- ferroelectric Pca2_1 Hf0.5Zr0.5O2(111) film sandwiched between Ru(0001) electrodes under short-circuit conditions, 6 cation planes thick, ordered alloy, hcp Ru strained to fit the film, abrupt single-domain model, polarization counted from cubic fluorite, with Ta in place of all the outermost cations and 1/2 O added for each outermost cation at its top interface, polarized away from the top interface, planes counted from the interface that the polarization points away from: r²SCAN+rVV10 (remark: not checked against measurements) cation–anion polar displacement along the film normal in cation plane 1 -0.03 Å, cation–anion polar displacement along the film normal in cation plane 2 0.20 Å, cation–anion polar displacement along the film normal in cation plane 3 0.20 Å, cation–anion polar displacement along the film normal in cation plane 4 0.20 Å, cation–anion polar displacement along the film normal in cation plane 5 0.20 Å, cation–anion polar displacement along the film normal in cation plane 6 0.25 Å
- wurtzite-phase Al0.67Sc0.33N(0001) layer between two platinum (111) contacts held at the same potential, 8 cation planes thick, ordered alloy with zigzag chains of the rarer cation, fcc Pt strained to fit the film, abrupt single-domain model, with 2/3 N added for each outermost cation at its top interface, polarized away from the top interface, planes counted from the interface that the polarization points away from: r²SCAN+rVV10 (remark: not checked against measurements; an electrode reconstructed) cation–anion polar displacement along the film normal in cation plane 1 0.43 Å, cation–anion polar displacement along the film normal in cation plane 2 0.50 Å, cation–anion polar displacement along the film normal in cation plane 3 0.50 Å, cation–anion polar displacement along the film normal in cation plane 4 0.50 Å, cation–anion polar displacement along the film normal in cation plane 5 0.50 Å, cation–anion polar displacement along the film normal in cation plane 6 0.50 Å
- metal-ferroelectric-metal stack of (111)-oriented Pca2_1 Hf0.5Zr0.5O2 and Rh(111) electrodes at zero bias, 6 cation planes thick, ordered alloy, fcc Rh strained to fit the film, abrupt single-domain model, polarization counted from cubic fluorite, polarized from bottom to top, with one O vacancy just under cation plane 3 from the bottom (by its place in the cubic fluorite), on a site that is fourfold in the bulk, one per 45 Å², neutral cell, planes counted from the interface that the polarization points away from: r²SCAN+rVV10 (remark: not checked against measurements) cation–anion polar displacement along the film normal in cation plane 1 0.10 Å, cation–anion polar displacement along the film normal in cation plane 2 0.13 Å, cation–anion polar displacement along the film normal in cation plane 3 0.21 Å, cation–anion polar displacement along the film normal in cation plane 4 0.20 Å, cation–anion polar displacement along the film normal in cation plane 5 0.20 Å, cation–anion polar displacement along the film normal in cation plane 6 0.27 Å
- ferroelectric t-PbTiO3(001) (P4mm) between (001)-oriented vanadium plates with no voltage across them, 16 cation planes thick, ending in TiO2 below and PbO above, bcc V strained to fit the film, abrupt single-domain model, polarized toward the top interface, planes counted from the interface that the polarization points away from: r²SCAN+rVV10 (remark: not checked against measurements; the electrode is strained by up to 7.9%) cation–anion polar displacement along the film normal in cation plane 1 0.44 Å, cation–anion polar displacement along the film normal in cation plane 2 0.54 Å, cation–anion polar displacement along the film normal in cation plane 3 0.37 Å, cation–anion polar displacement along the film normal in cation plane 4 0.53 Å, cation–anion polar displacement along the film normal in cation plane 5 0.37 Å, cation–anion polar displacement along the film normal in cation plane 6 0.52 Å
- a shorted capacitor of tetragonal (P4mm) PbTiO3 (001) between Pt(001) electrodes, 25 cation planes thick, ending in PbO, fcc Pt strained to fit the film, abrupt single-domain model, planes counted from the interface that the polarization points away from: r²SCAN+rVV10 (remark: not checked against measurements) cation–anion polar displacement along the film normal in cation plane 1 0.47 Å, cation–anion polar displacement along the film normal in cation plane 2 0.32 Å, cation–anion polar displacement along the film normal in cation plane 3 0.46 Å, cation–anion polar displacement along the film normal in cation plane 4 0.33 Å, cation–anion polar displacement along the film normal in cation plane 5 0.46 Å, cation–anion polar displacement along the film normal in cation plane 6 0.33 Å
- (001)-oriented ferroelectric PbTiO3 film (P4mm) sandwiched between short-circuited ruthenium-terminated RuAl(001) electrodes, 17 cation layers, TiO2-terminated, CsCl-type RuAl strained to match the film, abrupt interfaces, single domain, layers numbered from the interface the polarization points away from: r²SCAN+rVV10 (remark: not checked against measurements; the electrode is strained by up to 8.0%) cation–anion polar displacement along the film normal in cation plane 1 0.29 Å, cation–anion polar displacement along the film normal in cation plane 2 0.36 Å, cation–anion polar displacement along the film normal in cation plane 3 0.29 Å, cation–anion polar displacement along the film normal in cation plane 4 0.37 Å, cation–anion polar displacement along the film normal in cation plane 5 0.29 Å, cation–anion polar displacement along the film normal in cation plane 6 0.37 Å
- wurtzite-phase Al0.67Sc0.33N(0001) layer between two aluminum (111) contacts held at the same potential, 8 cation layers thick, ordered alloy with zigzag minority-cation chains, fcc Al strained to match the film, abrupt interfaces, single domain, layers numbered from the interface the polarization points away from: r²SCAN+rVV10 (remark: not checked against measurements; an electrode reconstructed) cation–anion polar displacement along the film normal in cation plane 1 0.49 Å, cation–anion polar displacement along the film normal in cation plane 2 0.51 Å, cation–anion polar displacement along the film normal in cation plane 3 0.52 Å, cation–anion polar displacement along the film normal in cation plane 4 0.51 Å, cation–anion polar displacement along the film normal in cation plane 5 0.51 Å, cation–anion polar displacement along the film normal in cation plane 6 0.51 Å
- (001)-oriented ferroelectric BaTiO3 film (P4mm) sandwiched between short-circuited nickel-terminated NiAl(001) electrodes, 16 cation planes thick, ending in TiO2 below and BaO above, CsCl-type NiAl strained to fit the film, abrupt single-domain model, polarized toward the top interface, planes counted from the interface that the polarization points away from: r²SCAN+rVV10 (remark: not checked against measurements) cation–anion polar displacement along the film normal in cation plane 1 0.12 Å, cation–anion polar displacement along the film normal in cation plane 2 0.11 Å, cation–anion polar displacement along the film normal in cation plane 3 0.14 Å, cation–anion polar displacement along the film normal in cation plane 4 0.12 Å, cation–anion polar displacement along the film normal in cation plane 5 0.14 Å, cation–anion polar displacement along the film normal in cation plane 6 0.13 Å
- (0001)-oriented WZ Al0.67Sc0.33N between two shorted SrNbO3(001) electrodes terminated by SrO planes, 8 cation planes thick, ordered alloy with zigzag chains of the rarer cation, cubic perovskite SrNbO3 strained to fit the film, abrupt single-domain model, planes counted from the interface that the polarization points away from: r²SCAN+rVV10 (remark: not checked against measurements; an electrode reconstructed) cation–anion polar displacement along the film normal in cation plane 1 0.46 Å, cation–anion polar displacement along the film normal in cation plane 2 0.38 Å, cation–anion polar displacement along the film normal in cation plane 3 0.38 Å, cation–anion polar displacement along the film normal in cation plane 4 0.38 Å, cation–anion polar displacement along the film normal in cation plane 5 0.38 Å, cation–anion polar displacement along the film normal in cation plane 6 0.37 Å
- a shorted capacitor of wurtzite Zn0.67Mg0.33O (0001) between N-ended TaN(111) electrodes, 8 cation planes thick, ordered alloy with zigzag chains of the rarer cation, rock-salt TaN strained to fit the film, abrupt single-domain model, planes counted from the interface that the polarization points away from: r²SCAN+rVV10 (remark: not checked against measurements; an electrode reconstructed) cation–anion polar displacement along the film normal in cation plane 1 0.56 Å, cation–anion polar displacement along the film normal in cation plane 2 0.62 Å, cation–anion polar displacement along the film normal in cation plane 3 0.62 Å, cation–anion polar displacement along the film normal in cation plane 4 0.62 Å, cation–anion polar displacement along the film normal in cation plane 5 0.62 Å, cation–anion polar displacement along the film normal in cation plane 6 0.62 Å